Simulation summary

When FeCoGa2 (C2/m) is calculated with r²SCAN (remark: doubtful), the density of states N(E) averaged over approximately EF ± 0.4 eV is 0.592 states/eV per atom, the electron spin polarization in an energy window around EF is -39.31 % and the maximum local spin moment is 2.096 Bohr magnetons.

We ran r²SCAN on As₂SSe₂ (Immm, orthorhombic) and found that its density of states N(E) averaged over approximately EF ± 0.4 eV is 0.340 states/eV per atom.

When InScCu₂ (Immm, orthorhombic) is calculated with GGA-PBEsol, the density of states N(E) averaged over approximately EF ± 0.4 eV is 0.373 states/eV per atom and the maximum zone-centre phonon frequency ω_max of the modelled cell is 239.1 cm⁻¹.

We ran OFR2 on ZnTe (P63/mmc) and found that its density of states N(E) averaged over approximately EF ± 0.4 eV is 0.335 states/eV per atom.

We ran PBEsol+SOC on Fe₂Sb₂O₇ (C2/m, monoclinic) (on the lattice of Fe2As2O7) and found that its density of states N(E) averaged over approximately EF ± 0.4 eV is 0.552 states/eV per atom, its maximum local spin moment is 3.625 Bohr magnetons and its maximum absolute site-resolved orbital moment m_orb is 0.049 Bohr magnetons.

When AlAu₂Cu₉ (P3̄m1, trigonal) is calculated with optB88-vdW, the density of states N(E) averaged over approximately EF ± 0.4 eV is 0.304 states/eV per atom.

We ran LAK on Mn₂GeSiAs₄ (I4̄, tetragonal) (remark: not the ground state) and found that its density of states N(E) averaged over approximately EF ± 0.4 eV is 0.068 states/eV per atom, its electron spin polarization in an energy window around EF is 4.21 % and its maximum local spin moment is 4.362 Bohr magnetons.

We ran HSE on Pt₄Mg₃In₅ (P4̄3m, cubic) (remark: doubtful) and found that its density of states N(E) averaged over approximately EF ± 0.4 eV is 0.379 states/eV per atom and its energy relative to the composition-weighted average of PtIn₂ and PtMg₂ in their Fm3̄m forms is -24.41 meV/atom.